First-principles data

With r2SCAN+rVV10, we obtain for Fm-3m NdN(100) on I-4 Cu2ZnSnS4(100) a work of separation of 1.44 J/m², a shortest distance across of 1.74 Å and an interface dipole of -2.06 eV. Calculations on a face-centered cubic rhodium (110)/orthorhombic indium monosulfide (010) junction, fit 4 with r2SCAN+rVV10 (remark: this method failed a lab check: work of separation) yield a work of separation of 2.79 J/m². With r2SCAN+rVV10, we obtain for an orthorhombic ruthenium diboride (001)/orthorhombic YGe (001) junction, fit 4 a work of separation of 2.81 J/m², a shortest distance across of 2.10 Å and a contact potential of 0.227 eV. With r2SCAN+rVV10, we obtain for a hexagonal molybdenum monocarbide (10-10)/tetragonal zinc gallium telluride (100) junction a shortest distance across of 2.00 Å and an interface dipole of -0.00185 eV. With r2SCAN+rVV10, we obtain for I4/mcm Ta2Si(211) on Fm-3m TaN(100) a work of separation of 3.18 J/m², a shortest distance across of 2.27 Å and a contact potential of 1.34 eV. Calculations on R-3m RbLaSe2(10-14) on Fd-3m Ge(100) with r2SCAN+rVV10 yield a work of separation of 0.763 J/m², a shortest distance across of 2.54 Å and an interface dipole of -1.42 eV. Calculations on Amm2 BaTiO3(010) on P63mc PbI2(0001) [4H polytype] with r2SCAN+rVV10 with HSE06 band edges yield a valence offset (film less substrate) of -0.380 eV and a conduction offset (film less substrate) of 0.936 eV. With r2SCAN+rVV10, we obtain for a face-centered cubic platinum (111)/orthorhombic bismuth tantalate (010) junction (remark: this method failed a lab check: work of separation) a work of separation of 0.754 J/m².